Compound, Symmetry, System, Theory, Result
orthorhombic Ca1 Cu2 O3, Pmmn, "Ca-site Li, sublattice concentration 1/8", vdW-DF, density of states within about 0.4 eV of the Fermi level 0.266 states/eV per atom
trigonal C1 F2 Ti2, P-3m1, "neutral missing C atom, supercell of 35 atoms", rVV10, density of states within about 0.4 eV of the Fermi level 0.471 states/eV per atom
CuAu-type NbIr, -, "Nb-site Mo, sublattice concentration 1/16", HSE06, density of states within about 0.4 eV of the Fermi level 0.586 states/eV per atom
tetragonal Bi1 In2 Mg1, P4/mmm, "neutral Bi-on-In antisite defect, supercell of 32 atoms", PBEsol, density of states within about 0.4 eV of the Fermi level 0.435 states/eV per atom
Mo4Co4GeSi3, C2, -, HSE06, density of states within about 0.4 eV of the Fermi level 0.367 states/eV per atom
Ti2Ru3Ni2Al3, P4mm, -, r²SCAN, density of states within about 0.4 eV of the Fermi level 0.359 states/eV per atom
trigonal As2 Ge1 Hf6, P31m, -, WC, density of states within about 0.4 eV of the Fermi level 0.449 states/eV per atom
orthorhombic Fe14 Ge1 Mn1, Cmmm, -, SOGGA, density of states within about 0.4 eV of the Fermi level 1.011 states/eV per atom; spin polarisation near the Fermi level 11.44 %; largest spin moment on one atom 2.375 μB
rhombohedral Al2 As1 P1, R-3m, -, PBEsol, density of states within about 0.4 eV of the Fermi level 0.327 states/eV per atom
trigonal K3 O9 Ta2 Zr1, P-3m1, "neutral missing K atom (site 2 of 2), supercell of 45 atoms", SOGGA11, density of states within about 0.4 eV of the Fermi level 0.485 states/eV per atom
orthorhombic B2 Ge1 Ta5, Fmmm, "Ta-site Zr (4-fold site), sublattice concentration 1/20", PBEsol, density of states within about 0.4 eV of the Fermi level 0.389 states/eV per atom
hexagonal ScTe (scandium monotelluride), P63/mmc, -, LDA, density of states within about 0.4 eV of the Fermi level 0.574 states/eV per atom
CaZn4Al2, I4/mmm, "Tl substituting for Al, 1 in 8", r²SCAN, density of states within about 0.4 eV of the Fermi level 0.356 states/eV per atom
tetragonal Pd5 Ti3, P4/mmm, -, SOGGA, density of states within about 0.4 eV of the Fermi level 0.788 states/eV per atom
tetragonal Au8 Ir1, I4/mmm, -, PBEsol+SOC, density of states within about 0.4 eV of the Fermi level 0.579 states/eV per atom
Pt2NiCuAl2, R3m, "neutral Al vacancy (site 1 of 2), 24-atom cell", r2SCAN+SOC, density of states within about 0.4 eV of the Fermi level 0.583 states/eV per atom